Calculated properties

We ran transition-state theory on r2SCAN+rVV10 on the reaction GeH4(g) → GeH3* + H* (dissociative adsorption) at the two atoms of one dimer (bare Si and bare Si) on clean Si(001)-2×1, with one P atom in the nearest like top site that isn't bonded to the site (2.36 nm² cell) (remark: this method missed its lab check on barriers) and found that its log10 of the rate constant of crossing the barrier in s⁻¹ (from the adsorbed state, 800 °C) is 10.7 and its log10 of the rate constant of crossing the barrier in s⁻¹ (from the adsorbed state, 1000 °C) is 11.0. When the aqueous reaction Si(OH)3-NH2 + OH⁻ (Si–N scission, SiN_x cluster model) (3 additional explicit water molecules, 1 M etchant, associative mechanism) is calculated with ωB97M-V/C-PCM//B3LYP-D4 (remark: this method missed its lab check), the Gibbs energy of the reactant complex relative to the separated reactants (25 °C) is -6.5 kJ/mol, the Gibbs energy of the first transition state relative to the separated reactants (Si-O forms, 25 °C) is 43.4 kJ/mol, the Gibbs energy of the first intermediate relative to the separated reactants (adduct, 25 °C) is 16.7 kJ/mol, the Gibbs energy of the second transition state relative to the separated reactants (H transfer, 25 °C) is 30.7 kJ/mol, the Gibbs energy of the second intermediate relative to the separated reactants (adduct, 25 °C) is 3.7 kJ/mol and the Gibbs energy of the third transition state relative to the separated reactants (H transfer, 25 °C) is 15.5 kJ/mol. When TiI4 on the bare (010) surface of orthorhombic NiSi (Pnma, b the shortest lattice parameter) (molecularly adsorbed at 0.89 per nm²) is calculated with r2SCAN+rVV10 (remark: partly dissociated, with a bond stretched by over 18%; the thin slab distorts; the surface is metastable, as it has a lower form; at best metastable, as a reacted form is lower in r2SCAN+rVV10), the shortest bond from adsorbate Ti to surface Ni is 2.68 Å, the shortest bond from adsorbate Ti to surface Si is 2.50 Å, the shortest bond from adsorbate I to surface Si is 2.75 Å, the shortest bond from adsorbate I to surface Ni is 2.60 Å and the largest change in I-Ti bond length on adsorption is 0.583 Å. When a vacancy of O in InGaZnO4 [P2/m] (with its cations ordered, on the O site with 3 In + 1 Zn neighbours at a mean 2.12 Å, net spin 0 μB at charge +2 and 1 μB at charge +1, in a metastable form at charge +2) is calculated with DFT-HSE06 (remark: one charge is never the lowest (negative U)), the transition level above valence band (+2/+1) is 2.60 eV and the transition level below conduction band (+2/+1) is 0.42 eV. We ran HSE06 + Boltzmann transport with a constant mean free path on luberoite (Pt5Se4) (structure optimized with r2SCAN, axes chosen so that c > a > b) (remark: not checked against measurements) and found that its transverse orbital magnetoresistance Δρ/ρ (averaged over three axes, with field times mean free path at 100 T nm) is 3.5 %, its transverse orbital magnetoresistance Δρ/ρ (averaged over three axes, with field times mean free path at 1000 T nm) is 82 %, its longitudinal orbital magnetoresistance Δρ/ρ (averaged over three axes, with field times mean free path at 100 T nm) is 2.4 % and its longitudinal orbital magnetoresistance Δρ/ρ (averaged over three axes, with field times mean free path at 1000 T nm) is 47 %. When outward diffusion of N at the Rh(111) surface (the most weakly bound atom of an adsorbed layer of 10.6 N atoms/nm² (6 per cell), with the others left on the surface, from its most stable site 2.15 to 4.3 Å deep to that up to 2.15 Å deep) is calculated with r2SCAN+rVV10 + harmonic transition-state theory on rescaled rev-vdW-DF2 geometries and vibrations (remark: not checked against measurements; the slab may have a lower magnetic state), the log10 of the rate constant in s⁻¹ (200 °C) is 1.2, the log10 of the rate constant in s⁻¹ (300 °C) is 3.2 and the log10 of the rate constant in s⁻¹ (400 °C) is 4.6. When gaseous Zn(SMe) (name: (methanethiolato)zinc) is calculated with ωB97X-D3(BJ), the Zn-S distance is 2.236 Å. We ran PBE0-D3(BJ)//ωB97X-D3(BJ) on the gas-phase EI fragmentation GeCl3(OAc) + e⁻ → [OAc]⁺ (rearrangement ion) + GeCl3 + 2e⁻ (remark: not checked against measurements) and found that its thermochemical threshold energy at 0 K is 11.38 eV. We ran DFT-HSE06 on a Cr_Zr center in baddeleyite (zirconium(IV) oxide) (total spin moment of 3 μB in the -1 charge state and 4 μB in the -2 charge state) (remark: one vibration describes it poorly; such values missed their lab check) and found that its Huang Rhys factor (charge -1, from the geometry of charge -2) is 55, its effective phonon energy (charge -1, along the -1/-2 configuration coordinate) is 35 meV, its Huang Rhys factor (charge -2, from the geometry of charge -1) is 47 and its effective phonon energy (charge -2, along the -1/-2 configuration coordinate) is 22 meV. When loss of one Si atom from adsorbed SiCHCH2 to the surface, forming CH2CH* and Si*, on Al-terminated CuAl2(001) (θ phase) is calculated with harmonic transition-state theory on r2SCAN+rVV10//rev-vdW-DF2 (remark: the same calculation in rev-vdW-DF2 missed its lab check on barriers; the surface itself rearranges), the log10 of the forward rate constant in s⁻¹ (200 °C) is 7.7, the log10 of the forward rate constant in s⁻¹ (300 °C) is 8.7, the log10 of the forward rate constant in s⁻¹ (400 °C) is 9.4 and the log10 of the backward rate constant in s⁻¹ (300 °C, per site at unit coverages) is -0.2. We ran ωB97M-V/SMD//B3LYP-D4 on the aqueous cleavage of the Si-O bond of Si(C2H5)(OH)2-OSiH3 (a cluster model of a low-k film or a silane's monolayer) by HF with H3O⁺ (3 additional explicit water molecules, 1 M preassociated etchant, associative pathway) (remark: this method missed its lab check) and found that its electronic energy of the reactant complex relative to the separated reactants is -46.6 kJ/mol, its electronic energy of the first transition state relative to the separated reactants (Si-F forms and 3 H transfers) is -2.0 kJ/mol, its electronic energy of the first intermediate relative to the separated reactants (adduct) is -53.1 kJ/mol, its electronic energy of the second transition state relative to the separated reactants (H transfer) is -12.7 kJ/mol, its electronic energy of the second intermediate relative to the separated reactants (adduct) is -25.0 kJ/mol and its electronic energy of the third transition state relative to the separated reactants (Si-O breaks and H transfer) is -18.9 kJ/mol. When B2 TlMg (relaxed using the r2SCAN functional) is calculated with LAK + Boltzmann transport with a constant mean free path (remark: the same calculation in r2SCAN missed its lab check), the ordinary weak-field Hall coefficient at 295 K (negative if electron-like) is -0.762 ×10⁻¹⁰ m³/C. When the gas-phase dissociation SnMeF3⁻ → SnMeF2⁻ + F is calculated with ωB97M-V//ωB97X-D3(BJ) (remark: not checked against measurements), the dissociation energy at 0 K is 3.34 eV. When the elementary step MoF2* → MoF* + F* on N-covered Mo(110) with 8.0 preadsorbed N atoms per nm² (periodic surface cell of 1.12 square nanometres) is calculated with rev-vdW-DF2 (remark: this method puts whole depositions too far uphill; the surface itself rearranges), the reaction energy (each species adsorbed separately) is 0.11 eV. When the gas-phase dissociative ionization e⁻ + AlH2(NEt2) → AlH2 + NEt2⁺ (rearranged) + 2 e⁻ is calculated with B2GP-PLYP-D3(BJ)//ωB97X-D3(BJ) (remark: not checked against measurements), the thermochemical threshold energy at 0 K is 9.09 eV. We ran PBEsol on r2SCAN+rVV10 geometries on a parallel-plate capacitor of wurtzite-type Zn0.67Mg0.33O(0001) with both Ir(111) plates grounded (single-domain ordered-alloy slab with 8 cation planes, minority cations forming zigzag chains, fcc iridium strained to fit the slab, atomically abrupt interfaces) (remark: the same calculation in r2SCAN+rVV10 missed its lab check; a band edge is near the Fermi level in r2SCAN+rVV10, so carriers may spill into the film; includes any change in the interface's bonding) and found that its change in the electron barrier on polarization switching (pointing away from the electrode minus toward it) is -0.87 eV. We ran harmonic transition-state theory on r2SCAN+rVV10//rev-vdW-DF2 on TiH(CH3)Cl2* → Ti(CH3)Cl2* + H* on the Al-terminated Al3Ti(110) surface (remark: the same calculation in rev-vdW-DF2 missed its lab check on barriers; may include the slab's own magnetism) and found that its log10 of the backward rate constant in s⁻¹ (300 °C, per site at unit coverages) is 8.8. We ran r2SCAN molecular dynamics on the recoil ejection of H from the surface of α-quartz SiO2(10-10) with 7.6 vicinal silanols per nm² (7.694 eV H recoil perpendicular to and away from the surface, outermost site, 1 H–O surface bond, cell area 1.31 nm², 0 K, one run) and found that its gain in potential energy (at 1.42 fs) is 0.73 eV, its gain in potential energy (at 3 fs) is 2.83 eV, its gain in potential energy (at 4.98 fs) is 4.71 eV, its gain in potential energy (at 8.35 fs) is 5.43 eV and its gain in potential energy (at 13.93 fs) is 5.72 eV. We ran ωB97M-V/SMD//B3LYP-D4 on the oxidation of the germanium model compound GeF3–GeH3 at its Ge–Ge bond by the HO2⁻ anion in water (3 additional explicit water molecules, 1 M etchant, stepwise oxidation) (remark: this method missed its lab check; no saddle was found, so a constrained structure stands in for it) and found that its electronic energy of the first transition state relative to the separated reactants (Ge-O forms) is -26.8 kJ/mol. We ran DFT-HSE06 on wurtzite ZnO with Li on 16.7% of the cation sites and Y on 16.7% of the cation sites (stress-free, one quasi-random Zn32Li8Y8O48 cell) (remark: not checked against measurements) and found that its static permittivity perpendicular to c (at fixed strain) is 9.72 and its static permittivity along c (at fixed strain) is 12.93. We ran PBE0-D3(BJ) on gaseous InCl2(NiPr2) and found that its dipole moment is 4.14 D, its HOMO energy is -6.61 eV, its calculated HOMO-LUMO gap is 4.81 eV, its zero-point energy is 515.9 kJ/mol, its standard entropy at 298 K is 513 J/(mol K) and its harmonic wavenumber of the strongest infrared band is 3121 cm-1. We ran B2GP-PLYP-D3(BJ)//ωB97X-D3(BJ) on the ionizing collision of an electron with a free HSO2 molecule producing SO2 + H⁺ + 2e (remark: not checked against measurements) and found that its thermochemical threshold energy at 0 K is 14.28 eV. We ran RPBE//rev-vdW-DF2 on CCCHCHCCC* → CCHCHCC* + C2* on Ru(0001) (remark: not checked against measurements) and found that its reaction energy (each species adsorbed separately) is -0.09 eV. We ran DFT-HSE06 on In-doped, O-deficient tetragonal ZrO2 (P42/nmc) with In on 12.5% of cation sites and compensating vacancies on 3.12% of O sites (fully relaxed, single Zr28In4O62 SQS) (remark: the same calculation in r2SCAN+rVV10 missed its lab check) and found that its mean static permittivity (at fixed strain) is 51.3, its lowest principal static permittivity (at fixed strain) is 20.7, its middle principal static permittivity (at fixed strain) is 54.0 and its highest principal static permittivity (at fixed strain) is 79.1.